[r2SCAN+rVV10 on rev-vdW-DF2 geometries] clean W(110), ordered monolayer of the phosphonic acid C12H11O3P (R-PO(OH)2 → RPO3H* + ½ H2, R = biphenyl-4-yl), 3.54 molecules per square nanometre, with 1 in the computational cell (remark: not checked against measurements): reaction energy per molecule relative to the uncoated surface and gas-phase molecules (negative = favorable) = -3.56 eV, work function Φ of the uncoated substrate = 5.02 eV
[optB88-vdW on rev-vdW-DF2 geometries] (1̄11) face of bare monoclinic HfO₂, ordered monolayer of the carboxylic acid C3H6O2 (R-COOH → RCOO* + H*, R = ethyl, H* on a surface anion), 2.29 molecules per square nanometre, with 1 in the computational cell (remark: not checked against measurements): reaction energy per molecule relative to the uncoated surface and gas-phase molecules (negative = favorable) = -2.81 eV
[rev-vdW-DF2] clean Cu(111), ordered monolayer of the alcohol C18H38O (R-OH → RO* + ½ H2, R = octadecyl), 5.21 molecules per square nanometre, with 2 in the computational cell (remark: not checked against measurements): reaction energy per molecule relative to the uncoated surface and gas-phase molecules (negative = favorable) = -1.54 eV, reaction energy per unit area relative to the uncoated surface and gas-phase molecules (negative = favorable) = -8.0 eV/nm², work function Φ of the uncoated substrate = 5.07 eV
[BEEF-vdW on rev-vdW-DF2 geometries] bare α-Al₂O₃(0001) slab, ordered monolayer of the sulfonic acid C18H38O3S (R-SO3H → RSO3* + H*, R = octadecyl, H* on a surface anion), 2.56 molecules per square nanometre, with 1 in the computational cell (remark: not checked against measurements): reaction energy per molecule relative to the uncoated surface and gas-phase molecules (negative = favorable) = -3.89 eV
[BEEF-vdW on rev-vdW-DF2 geometries] clean Ru(0001), ordered monolayer of the phosphonic acid C12H11O3P (R-PO(OH)2 → RPO3H* + ½ H2, R = biphenyl-4-yl), 3.97 molecules per square nanometre, with 2 in the computational cell (remark: not checked against measurements): reaction energy per molecule relative to the uncoated surface and gas-phase molecules (negative = favorable) = -2.01 eV, work function Φ of the uncoated substrate = 5.24 eV
[r2SCAN+rVV10 on rev-vdW-DF2 geometries] pristine anatase TiO₂(101), ordered monolayer of the alcohol C18H38O (R-OH → RO* + H*, R = octadecyl, H* on a surface anion), 3.45 molecules per square nanometre, with 2 in the computational cell (remark: not checked against measurements; protons moved, so the layer isn't quite the equation's product): reaction energy per molecule relative to the uncoated surface and gas-phase molecules (negative = favorable) = -2.51 eV
[r2SCAN+rVV10 on rev-vdW-DF2 geometries] adsorbate-free Cu₂O(111), ordered monolayer of the thiol C11H24OS (R-SH → RS* + H*, R = 11-hydroxyundecyl, H* on a surface anion), 4.84 molecules per square nanometre, with 3 in the computational cell (remark: not checked against measurements; a non-stoichiometric surface may be more stable; the molecules pull a cation off the surface, and may etch it): reaction energy per molecule relative to the uncoated surface and gas-phase molecules (negative = favorable) = -2.80 eV
[BEEF-vdW on rev-vdW-DF2 geometries] clean Mo(110), ordered monolayer of the phosphonic acid C2H7O3P (R-PO(OH)2 → RPO3H* + ½ H2, R = ethyl), 3.58 molecules per square nanometre, with 1 in the computational cell (remark: not checked against measurements): reaction energy per molecule relative to the uncoated surface and gas-phase molecules (negative = favorable) = -2.28 eV, work function Φ of the uncoated substrate = 4.79 eV